With PBEsol on HSE06 geometries, we obtain for the complex formed by Hf replacing Si and S replacing O (Hf(Si)–S(O)) in low quartz (SiO₂) (charge +1, spin 1/2, about C1 symmetry, nucleus: O with 2 Si at 1.62 Å, 3.25 Å from the atom with the most spin) an isotropic hyperfine interaction with the oxygen-17 nucleus of -7.71 MHz, a ¹⁷O anisotropic HFCC A_aniso (A∥ = A_iso + 2A_aniso) of -2.93 MHz, a quadrupolar coupling constant χ of oxygen-17 of -5.06 MHz and a spin density integrated over the atom's Voronoi cell of 0.022 electrons. Calculations on the complex formed by Ca replacing Y and N replacing O (Ca(Y)–N(O)) in C-type Y₂O₃ (charge +1, spin 1/2, on the Y site with 6 O at a mean 2.28 Å, about C1 symmetry, nucleus: O with 4 Y at 2.22 to 2.35 Å, 3.01 Å from the atom with the most spin) with PBEsol on HSE06 geometries yield an isotropic hyperfine interaction with the oxygen-17 nucleus of -1.68 MHz, a ¹⁷O anisotropic HFCC A_aniso (A∥ = A_iso + 2A_aniso) of -1.49 MHz and a spin density integrated over the atom's Voronoi cell of 0.009 electrons. Calculations on Ge on Zr's site next to Hf on Zr's site in monoclinic ZrO2 (P21/c) (charge +1, spin 1/2, about C1 symmetry, nucleus: O with 1 Ge at 1.92 Å, 1 Hf at 2.26 Å and 2 Zr at 2.28 to 2.79 Å, 2.46 Å from the atom with the most spin) with PBEsol on HSE06 geometries yield an isotropic hyperfine interaction with the oxygen-17 nucleus of -11.6 MHz, a ¹⁷O anisotropic HFCC A_aniso (A∥ = A_iso + 2A_aniso) of -19.8 MHz, a quadrupolar coupling constant χ of oxygen-17 of -4.06 MHz and a spin density integrated over the atom's Voronoi cell of 0.128 electrons. Calculations on Mn replacing Hf (Mn(Hf)) in hafnon (HfSiO₄) (charge 0, spin 3/2, about C2v symmetry, nucleus: O with 1 Si at 1.64 Å, 1 Mn at 2.10 Å and 1 Hf at 2.27 Å, 2.1 Å from the atom with the most spin, mean of 2 alike) with DD-PBE0 on HSE06 geometries yield an isotropic hyperfine interaction with the oxygen-17 nucleus of -4.50 MHz, a ¹⁷O anisotropic HFCC A_aniso (A∥ = A_iso + 2A_aniso) of 1.79 MHz, a quadrupolar coupling constant χ of oxygen-17 of -4.79 MHz and a spin density integrated over the atom's Voronoi cell of -0.001 electrons. With r²SCAN on HSE06 geometries, we obtain for Mn on Ga's site in InGaZnO4 (P2/m) (Ga and Zn ordered in rows, charge -1, spin 5/2, about Cs symmetry, nucleus: O with 2 Zn at 1.93 Å, 1 Ga at 2.01 Å and 1 Mn at 2.06 Å, 2.06 Å from the atom with the most spin) (remark: in a test radical the isotropic part was over 25% off the all-electron value) an isotropic hyperfine interaction with the oxygen-17 nucleus of -9.99 MHz and a ¹⁷O anisotropic HFCC A_aniso (A∥ = A_iso + 2A_aniso) of -1.01 MHz. Calculations on the complex formed by B replacing Mg and Sc replacing Mg (B(Mg)–Sc(Mg)) in rock-salt MgO (charge +1, spin 1/2, about Cs symmetry, nucleus: O with 6 Mg at 2.09 to 2.12 Å, 2.99 Å from the atom with the most spin) with DD-PBE0 on HSE06 geometries yield an isotropic hyperfine interaction with the oxygen-17 nucleus of -5.72 MHz, a ¹⁷O anisotropic HFCC A_aniso (A∥ = A_iso + 2A_aniso) of -0.35 MHz, a quadrupolar coupling constant χ of oxygen-17 of 0.47 MHz and a spin density integrated over the atom's Voronoi cell of 0.002 electrons. With DD-PBE0 on HSE06 geometries, we obtain for Si on Al's site in θ-Al2O3 (C2/m) (charge 0, spin 1/2, on the Al site with 4 O at a mean 1.77 Å, about C1 symmetry, nucleus: O with 1 Si at 1.69 Å and 2 Al at 1.88 to 1.92 Å, 1.69 Å from the atom with the most spin) (remark: this charge is never the stable one) an isotropic hyperfine interaction with the oxygen-17 nucleus of -117 MHz, a ¹⁷O anisotropic HFCC A_aniso (A∥ = A_iso + 2A_aniso) of -9.55 MHz, a quadrupolar coupling constant χ of oxygen-17 of 3.82 MHz and a spin density integrated over the atom's Voronoi cell of 0.076 electrons. With DD-PBE0 on HSE06 geometries, we obtain for the complex formed by C replacing O and Sn replacing Hf (C(O)–Sn(Hf)) in baddeleyite-type HfO₂ (charge +1, spin 1/2, on the O site with 3 Hf at a mean 2.08 Å, about C1 symmetry, nucleus: O with 1 C at 1.41 Å and 2 Hf at 2.13 to 2.22 Å, 1.41 Å from the atom with the most spin) (remark: this charge is never the stable one) an isotropic hyperfine interaction with the oxygen-17 nucleus of -6.39 MHz, a ¹⁷O anisotropic HFCC A_aniso (A∥ = A_iso + 2A_aniso) of -13.2 MHz and a spin density integrated over the atom's Voronoi cell of 0.082 electrons. Calculations on the complex formed by C replacing O and La replacing Zr (C(O)–La(Zr)) in ZrHfO₄ (Pc, No. 7) (polar orthorhombic phase, Hf and Zr in alternate (001) planes, charge 0, spin 1/2, on the O site with 1 Hf and 2 Zr at a mean 2.11 Å, about C1 symmetry, nucleus: O with 2 Hf at 2.05 to 2.15 Å and 1 Zr at 2.14 Å, 2.86 Å from the atom with the most spin) with PBEsol on HSE06 geometries yield an isotropic hyperfine interaction with the oxygen-17 nucleus of -8.64 MHz, a ¹⁷O anisotropic HFCC A_aniso (A∥ = A_iso + 2A_aniso) of -3.28 MHz, a quadrupolar coupling constant χ of oxygen-17 of 1.87 MHz and a spin density integrated over the atom's Voronoi cell of 0.024 electrons. With PBEsol on HSE06 geometries, we obtain for the complex formed by O replacing N and Zr replacing Al (O(N)–Zr(Al)) in wurtzite AlN (charge -1, spin 1/2, about Cs symmetry, nucleus: O with 3 Al at 1.78 to 1.96 Å and 1 Zr at 2.11 Å, part of the defect, 2.11 Å from the atom with the most spin) an isotropic hyperfine interaction with the oxygen-17 nucleus of 4.06 MHz, a ¹⁷O anisotropic HFCC A_aniso (A∥ = A_iso + 2A_aniso) of -1.38 MHz and a spin density integrated over the atom's Voronoi cell of 0.012 electrons. With DD-PBE0 on HSE06 geometries, we obtain for the complex formed by Sn replacing In and a native O interstitial (Sn(In)–Oᵢ) in bixbyite In₂O₃ (Ia-3, No. 206) (charge 0, spin 1/2, on the In site with 6 O at a mean 2.19 Å, about C1 symmetry, nucleus: O with 1 Sn at 2.08 Å, 2 In at 2.09 to 2.16 Å and 1 O at 2.14 Å, 2.14 Å from the atom with the most spin) (remark: this charge is never the stable one) an isotropic hyperfine interaction with the oxygen-17 nucleus of -73.3 MHz, a ¹⁷O anisotropic HFCC A_aniso (A∥ = A_iso + 2A_aniso) of -59.8 MHz, a quadrupolar coupling constant χ of oxygen-17 of -3.88 MHz and a spin density integrated over the atom's Voronoi cell of 0.357 electrons. Calculations on the complex formed by Ag replacing Zn and In replacing Zn (Ag(Zn)–In(Zn)) in wurtzite ZnO (charge +1, spin 1/2, about C1 symmetry, nucleus: O with 3 Zn at 1.93 to 1.99 Å and 1 Ag at 2.07 Å, 2.07 Å from the atom with the most spin) with r²SCAN on HSE06 geometries (remark: in a test radical the isotropic part was over 25% off the all-electron value) yield an isotropic hyperfine interaction with the oxygen-17 nucleus of -26.2 MHz and a ¹⁷O anisotropic HFCC A_aniso (A∥ = A_iso + 2A_aniso) of -23.9 MHz. Calculations on vanadium replacing Ti in tetragonal TiSrO₃ (charge -1, spin 1, about C1 symmetry, nucleus: O with 1 Ti at 1.92 Å, 1 V at 1.97 Å and 3 Sr at 2.66 to 2.84 Å, 1.97 Å from the atom with the most spin) with PBEsol on HSE06 geometries (remark: some of the distortion may be the host's own) yield an isotropic hyperfine interaction with the oxygen-17 nucleus of 2.96 MHz, a ¹⁷O anisotropic HFCC A_aniso (A∥ = A_iso + 2A_aniso) of -1.22 MHz, a quadrupolar coupling constant χ of oxygen-17 of -1.13 MHz and a spin density integrated over the atom's Voronoi cell of 0.003 electrons. Calculations on the complex formed by N replacing O and Y replacing Ti (N(O)–Y(Ti)) in anatase TiO₂ (I4₁/amd, No. 141) (charge +1, spin 1/2, about Cs symmetry, nucleus: O with 3 Ti at 1.91 to 1.99 Å, 2.7 Å from the atom with the most spin, mean of 2 alike) with PBEsol on HSE06 geometries yield an isotropic hyperfine interaction with the oxygen-17 nucleus of -4.36 MHz, a ¹⁷O anisotropic HFCC A_aniso (A∥ = A_iso + 2A_aniso) of -3.13 MHz and a spin density integrated over the atom's Voronoi cell of 0.020 electrons. With DFT-HSE06, we obtain for Os on Sn's site in rutile SnO2 (P42/mnm) (charge +1, spin 3/2, about D2h symmetry, nucleus: O with 1 Os at 1.98 Å and 2 Sn at 2.12 Å, 1.98 Å from the atom with the most spin, mean of 2 alike) an isotropic hyperfine interaction with the oxygen-17 nucleus of -1.28 MHz, a ¹⁷O anisotropic HFCC A_aniso (A∥ = A_iso + 2A_aniso) of -3.81 MHz, a quadrupolar coupling constant χ of oxygen-17 of 6.41 MHz, a nuclear quadrupole coupling asymmetry η of 0.53, a spin density integrated over the atom's Voronoi cell of 0.107 electrons and a s-orbital spin population in the atom's PAW sphere of 0.001 electrons. Calculations on Al on Ga's site next to Ca on Ga's site in β-Ga2O3 (C2/m) (charge 0, spin 1/2, on the Ga site with 6 O at a mean 2.00 Å and the Ga site with 6 O at a mean 2.00 Å, about C1 symmetry, nucleus: O with 3 Ga at 1.84 to 1.96 Å, 2.89 Å from the atom with the most spin) with DD-PBE0 on HSE06 geometries yield an isotropic hyperfine interaction with the oxygen-17 nucleus of -7.47 MHz, a ¹⁷O anisotropic HFCC A_aniso (A∥ = A_iso + 2A_aniso) of -6.44 MHz, a quadrupolar coupling constant χ of oxygen-17 of 4.58 MHz and a spin density integrated over the atom's Voronoi cell of 0.034 electrons.